Calculated properties

[HSE06] Fr2CuAgTiS4 (C222): ΔHf = -1.15 eV atom⁻¹
[LDA] MgZn2Te3 (P-4m2) (remark: doubtful: it includes the strain energy of another functional's geometry): ΔHf = -0.52 eV atom⁻¹
[OFR2] LaPtGe2As (I4mm): ΔHf = -0.76 eV atom⁻¹
[SevenNet-0 (machine-learned potential)] Sr2Fe2MnCoSi4 (C222): ΔHf = -0.43 eV atom⁻¹